gaseous ScCp2(OSiMe3) / PBE0-D3(BJ) / dipole moment 1.05 D / highest occupied molecular orbital (HOMO) energy -6.25 eV / theoretical HOMO–LUMO gap 4.86 eV / E_ZPVE 744.0 kJ/mol / absolute entropy at 298 K (standard state) 594 J/(mol K) / harmonic IR peak position of the most intense band 1005 cm-1
cyclo[CH2CH2CH2CHCHCH] adsorbed on Rh(211) / r²SCAN+rVV10//rev-vdW-DF2 (remark: the same calculation in rev-vdW-DF2 missed its lab check; the slab's lower magnetic state isn't used) / formation energy ΔEf with respect to gaseous CH4 and H2 3.82 eV
(0001)-oriented α-Al2O3 with a hydroxylated surface (15.3 bridging OH sites/nm²), ordered monolayer of the silanetriol C6H8O3Si (O-H* + R-Si(OH)3 → O-Si(OH)2R* + H2O, R = phenyl), molecular coverage 3.41 nm⁻², 2 per periodic cell / r²SCAN+rVV10 on rev-vdW-DF2 geometries (remark: not checked against measurements; the silanes aren't cross-linked) / grafting energy per molecule from the vapour onto the ungrafted surface (favourable when negative) -0.53 eV
a (100) superlattice of rutile TiO2 and GeO2, 1 and 3 cation planes in turn, stress-free, space group P2/m, the ideal rutile cell's axes / PBEsol (remark: the same calculation in r2SCAN+rVV10 missed its lab check; undoped rutile TiO2 comes out much too soft) / frequency of the soft mode polarized along a 270 cm-1 / b-axis soft-mode frequency 245 cm-1 / soft-mode frequency along the c axis 91 cm-1 / a-axis soft-mode contribution normalized to the a-axis ionic dielectric constant 0.54 / b-axis soft-mode contribution normalized to the b-axis ionic dielectric constant 0.33 / relative contribution of the soft mode to the lattice dielectric constant along c 0.76
Sb-doped polar orthorhombic ZrO2 (Pca2₁) with Sb on 6.25% of cation sites and charge-compensating vacancies on 1.56% of O sites, at zero stress, one Zr30Sb2O63 SQS realization, spatially uniform switching, roles of polar and spacer layers exchanged / HSE06 on r²SCAN+rVV10 geometries (remark: not checked against measurements) / ferroelectric switching energy barrier 48.3 meV per formula unit
a-In–Ga–Zn–O with cation ratio In:Ga:Zn = 10:1:1, O atom (bonded to 2 In and 1 Ga; 3.20 Å from the defect) at interstitial H (charge +1; as a hydroxyl; nearest metals In at 2.6 Å, In at 2.6 Å, In at 3.0 Å, In at 3.1 Å and In at 3.2 Å) / LAK on r²SCAN geometries (remark: such values missed their lab check; a learned potential made the glass; includes a lasting rearrangement of the glass) / oxygen-17 quadrupolar coupling C_Q 4.90 MHz
MgO, N(O) center, net charge -1 e / r2SCAN (remark: such values missed their lab check) / O 1s core-electron binding energy shift ΔCEBE referenced to defect-free bulk (initial-state model, mean of 10 atoms at a distance of 3.0 Å from the defect centre) -0.52 eV
NH2/H-terminated Si(100)-(2×1) (one of each per dimer, all NH2 on the same side of the dimer row), band of the rock of NH2 bonded to Si (mixed with the rock of CH3 bonded to Si; 2 modes per cell) at the reacting site after the step N-H* + SiMe3(NMe2) → N-SiMe3* + HNMe2, in-plane cell area of 1.2 nm² / PBEsol (remark: the product may have lower forms) / intensity-weighted band centre (harmonic) 833 cm-1
an isolated pair of neutral K and In atoms, lowest electronic state found, spin-unrestricted / scalar-relativistic r²SCAN / Nα − Nβ at R = 2 Å 2 / Nα − Nβ at R = 2.2 Å 2 / Nα − Nβ at R = 2.4 Å 2 / Nα − Nβ at R = 2.6 Å 2 / Nα − Nβ at R = 2.8 Å 2 / Nα − Nβ at R = 3 Å 2
gaseous [InCl2(OEt)]2 / PBE0-D3(BJ) / dipole moment 0.02 D / highest occupied molecular orbital (HOMO) energy -8.98 eV / theoretical HOMO–LUMO gap 6.66 eV / E_ZPVE 383.9 kJ/mol / absolute entropy at 298 K (standard state) 612 J/(mol K) / harmonic IR peak position of the most intense band 1082 cm-1
unsupported 6-cation-layer (001) slab cleaved from ferroelectric o-HfO2 (Pca21), polar direction c, strained -1.5% along both in-plane directions, compensating ions added per 25 Å² cell: 1 OH⁻ on the positive side, 1 H⁺ on the negative side / HSE06 on r²SCAN+rVV10 geometries (remark: not checked against measurements; sensitive to the arrangement of H; the k-mesh can miss a band edge) / electron affinity of the P+ face measured from the bulk EC 1.47 eV / EA (bulk band edge, negative polar face) 1.76 eV
reaction GeCl3(g) + e⁻ → GeCl2⁺(g) + Cl⁻(g) + e⁻ / r²SCAN-D4//ωB97X-D3(BJ) (remark: not checked against measurements) / thermochemical threshold at 0 K 8.55 eV
hydroxylated monoclinic ZrO2(-111), with 4.5 bridging OH per nm², surface Zr atom (bonded to 6 O, and to S of the adsorbate; 1.7 Å below the adsorbate-free surface's top heavy atom) beside reacted EtSH (split into C2H5S (on Zr) and H (on O)), coverage 0.75 per nm² / r²SCAN ΔSCF on r²SCAN+rVV10 geometries (remark: its lab check passed, but had no case like this; other products may be lower; less sure for a transition metal in a compound) / EB(Zr 3d5/2) − EB(substrate Zr 3d5/2) -0.21 eV / initial-state part of BE(Zr 3d5/2) − BE(substrate Zr 3d5/2) -0.14 eV / final-state component of the Zr 3d5/2 CLS (referenced to the substrate line) -0.07 eV
hydroxylated α-cristobalite SiO2(101) with 4.9 single silanols per nm², reaction O-AlMe(OiPr)* + H2O → O-Al(OH)(OiPr)* + CH4 (co-reactant's ligand exchange; following O-H* + AlMe2(OiPr) → O-AlMe(OiPr)* + CH4; the grafted Al is bonded to one O and one OH of the surface), A = 1.63 nm² per surface cell / ωB97M-V//r²SCAN+rVV10 with a CCSD(T) cluster correction (remark: r2SCAN+rVV10 missed its lab check on barriers; a lower path may exist) / barrier height referenced to the adsorbed state 1.35 eV / saddle-point energy relative to the separated reactants 0.55 eV / backward barrier from the adsorbed products 2.18 eV
hexagonal NiMg2, cell and coordinates from the r²SCAN meta-GGA / PBEsol + Boltzmann transport with a constant mean free path (remark: not checked against measurements) / relative resistivity change in a transverse magnetic field (orbital effect, averaged over three axes, B times mean free path of 100 T nm) 7.1 % / relative resistivity change in a transverse magnetic field (orbital effect, averaged over three axes, B times mean free path of 1000 T nm) 140 % / orbital Δρ/ρ (B ∥ I, three-axis average, Bℓ = 100 T nm) 4.0 % / orbital Δρ/ρ (B ∥ I, three-axis average, Bℓ = 1000 T nm) 55 %
dissociation of adsorbed SiClI into SiCl* and I* on Si-terminated t-WSi2(112) (tetragonal) / optB88-vdW//rev-vdW-DF2 (remark: not checked against measurements) / reaction energy for separately adsorbed reactants and products -0.26 eV
two-atom system of uncharged F and Ge in free space, lowest state found, classical two-body scattering using the repulsive portion of V(R), COM collision energy / scalar-relativistic LDA (remark: not checked against measurements) / σMT(E = 100 eV) 2.49 Å² / σMT(E = 300 eV) 1.50 Å² / σMT(E = 1000 eV) 0.707 Å² / σMT(E = 3000 eV) 0.321 Å²
non-crystalline Si4O5N2, reaction Si-N + NH3 → Si-NH2 + H-N of one molecule with one Si-N bond, initial state with the molecule next to one typical site: 1.71 Å bond, target Si with 4 N neighbors, leaving N with 3 Si neighbors, angles to the bond 113° and 129° / r²SCAN+rVV10 (remark: a learned potential made the glass; other bonds change too) / Si–N distance for the scissile bond (attacked to departing atom) 1.71 angstrom / distance from the molecule-derived N to the attacked Si site 3.19 angstrom / distance d(N–H) between the molecule's N and the H being transferred 1.02 angstrom / separation between the departing nitrogen and the hydrogen being transferred 3.49 angstrom
W on Zr's site in free-standing monolayer 1T-ZrSe2 / r²SCAN+rVV10+SOC (remark: such values missed their lab check) / E(0/−) - E_VBM 0.38 eV / E_CBM - E(0/−) 0.31 eV / vacuum-referenced (0/-1) charge transition level -5.46 eV
bare tetragonal SrTiO3(001), TiO2-ended, etch step *OH + *OH → *O + H2O(g) (H2O forming from OH and a neighbouring OH; once the site has reacted with 2 HF), 1.21 nm² cell / RPBE//r²SCAN+rVV10 (remark: not checked against measurements; the initial surface may have a lower form) / reaction energy with the separated products as the final state 0.55 eV / ΔE_rxn (to adsorbed products) 0.63 eV
antipolar orthorhombic (Pbca) HfO2 doped with 3.12 cat.% Sr, charge-compensated by oxygen vacancies on 1.56% of the O sites, in-plane lattice fixed to the polar phase's (001) plane at -3% biaxial strain, most stable orientation of this phase, one Hf31SrO63 special quasirandom structure / LDA (remark: not checked against measurements) / energy above the polar Pca2_1 film -91.2 meV per formula unit
Au (#225), unsupported (111) film with a thickness of 1.19 nm, made, 5 ML thick / PBEsol on rescaled r²SCAN geometries (remark: not checked against measurements) / per-atom excess energy E_exc vs. bulk (0 K) 0.177 eV/atom / effective surface energy γ_eff at 0 K (excess energy per nominal area) 0.98 J/m²
EI fragmentation AlCl2(AsH3) + e⁻ → [AsH3]⁺ + AlCl2 + 2e⁻ (gas phase) / CCSD(T)//ωB97X-D3(BJ) (remark: not checked against measurements) / thermochemical threshold at 0 K 10.08 eV
a-In–Ga–Zn–O with cation ratio In:Ga:Zn = 3:1:1, O atom (bonded to 3 In and 1 Ga; 3.37 Å from the defect) at interstitial H (charge -1; as H on metal; nearest metals In at 2.0 Å, In at 2.0 Å, In at 2.8 Å, In at 2.9 Å and In at 3.0 Å) / HSE06 on r²SCAN geometries (remark: such values missed their lab check; a learned potential made the glass; usually not the lowest form at this charge; includes a lasting rearrangement of the glass) / oxygen-17 quadrupolar coupling C_Q 2.38 MHz